compound; space group; theory; net moment [μB/atom]
Nb3Cr; R-3m; r2SCAN; 0.00